Computed values

HISS predicts that the Ag2Cu(101) surface in P4/nmm (t_film = 8.2 Å) has a work function Φ of 4.23 eV.
HSE06 gives a neutral S vacancy (VS) (3-fold site) in La4MnOS6 in P63mc (relative to the pure elements, supercell of 24 atoms) (remark: not the ground state; doubtful: it includes the strain energy of another functional's geometry) a formation energy of 4.39 eV.
r2SCAN predicts that a neutral In vacancy (VIn) (next to 12 Cu, 3 Hf and 1 In) in Cu8HfIn3 in P1 (periodic cell with 36 atoms) has a density of electronic states g(E) within roughly 0.4 eV on either side of the Fermi level of 0.273 states/eV per atom.
HSE06 predicts that the (11-20) surface of Zr2Nb2CN3 in R3m (4.8 Å film) (remark: doubtful: it includes the strain energy of another functional's geometry) has an E_surf of 2.82 J m-2.
LDA predicts that the NiRu4Zr5(110) surface in P4/mmm (t_film = 9.1 Å) (remark: doubtful: it includes the strain energy of another functional's geometry) has an E_surf of 2.37 J m-2.
r2SCAN gives a (100) surface slab of Cs2F5MoO (approximately 10 Å thick, {110} in cubic notation) a valence band maximum below the vacuum level of 4.85 eV.
r2SCAN predicts that the BNbW(100) surface in Cmcm (t_film = 6.5 Å) has a nearest-neighbor distance averaged over all atoms of 2.211 Å, a film thickness (nucleus to nucleus) of 4.823 Å and a minimum interatomic distance of 1.795 Å.
PBEsol predicts that a neutral Si vacancy (VSi) (4-fold site) in a sheet of Si2Te3 (30-atom supercell, Si-rich conditions) has a formation energy of 0.15 eV.
r²SCAN+rVV10 gives CoPt3Se8 in R-3m a density of electronic states g(E) within roughly 0.4 eV on either side of the Fermi level of 0.354 states/eV per atom.
HSE06 gives the AsBa2GaPt6(11-20) surface in R-3m (t_film = 6.7 Å) a work function Φ of 4.31 eV.
PBEsol predicts that a Ge substitutional on Sn (GeSn) in antiperovskite OSnSr3 (substitution level 1/7) has an energy of substitution of 0.60 eV.
HSE06 gives a Na substitutional on Hf (NaHf) in HfO4Si in I41/amd (substitution level 1/6) (remark: doubtful: it includes the strain energy of another functional's geometry) an energy of substitution of 14.74 eV.